DFT results

At the r2SCAN level, Ca4CI4 (space group I4/mmm) shows a unit cell dimension a of 5.422 angstrom, a c-axis length of 18.26 angstrom, a density ρ of 4.205 g/cm3, a mean distance to the closest neighbouring atom of 2.945 angstrom, a smallest first-neighbour distance of iodine of 3.293 angstrom and a distance from iodine to the furthest atom in its first coordination sphere of 3.348 angstrom. According to PBE, YSc$_6$InN$_8$ (space group Cmmm) (+4.5% biaxial strain in the (001) plane) has a unit cell dimension a of 6.784 angstrom, a cell parameter along the b axis of 9.636 angstrom, a c-axis length of 6.370 angstrom, a density ρ of 4.669 g/cm3, a mean distance to the closest neighbouring atom of 2.314 angstrom and a smallest first-neighbour distance of scandium of 2.277 angstrom. According to PBEsol, SnC (space group P6$_3$mc) (at 8 GPa) has a unit cell dimension a of 3.495 angstrom, a c-axis length of 11.43 angstrom, a density ρ of 7.184 g/cm3, a mean distance to the closest neighbouring atom of 2.140 angstrom, a smallest first-neighbour distance of carbon of 2.139 angstrom and a distance from carbon to the furthest atom in its first coordination sphere of 2.146 angstrom. According to PBE, MnGe$_3$S$_2$Se$_2$ (space group Imm2) (-1.5% biaxial strain in the (001) plane) has a unit cell dimension a of 5.408 angstrom, a cell parameter along the b axis of 5.442 angstrom, a c-axis length of 11.02 angstrom, a density ρ of 5.069 g/cm3, a mean distance to the closest neighbouring atom of 2.613 angstrom and a smallest first-neighbour distance of manganese of 2.505 angstrom. At the PBE level, Ta$_9$Co$_2$S$_6$ (space group P$\bar{6}$2m) (-1.5% biaxial strain in the (0001) plane) shows a unit cell dimension a of 10.12 angstrom, a c-axis length of 3.392 angstrom, a density ρ of 10.69 g/cm3, a mean distance to the closest neighbouring atom of 2.456 angstrom, a smallest first-neighbour distance of tantalum of 2.403 angstrom and a distance from tantalum to the furthest atom in its first coordination sphere of 2.550 angstrom. At the PBE+D3(BJ) level, WMoS2Te2 (space group P-6m2) (+0.5% uniaxial strain along [0001]) shows a unit cell dimension a of 3.315 angstrom, a c-axis length of 12.93 angstrom, a density ρ of 8.084 g/cm3, a mean distance to the closest neighbouring atom of 2.572 angstrom, a smallest first-neighbour distance of tungsten of 2.703 angstrom and a distance from tungsten to the furthest atom in its first coordination sphere of 2.703 angstrom. According to PBE, GaInO3 (space group R3c) has a unit cell dimension a of 5.330 angstrom, a c-axis length of 14.04 angstrom, a density ρ of 6.705 g/cm3, a mean distance to the closest neighbouring atom of 2.001 angstrom, a smallest first-neighbour distance of gallium of 1.965 angstrom and a distance from gallium to the furthest atom in its first coordination sphere of 2.149 angstrom. According to LDA, CdHgSSe (space group P3m1) (+1% biaxial strain in the (0001) plane) has a unit cell dimension a of 4.223 angstrom, a c-axis length of 6.783 angstrom, a density ρ of 6.721 g/cm3, a mean distance to the closest neighbouring atom of 2.550 angstrom, a smallest first-neighbour distance of selenium of 2.611 angstrom and a distance from selenium to the furthest atom in its first coordination sphere of 2.625 angstrom.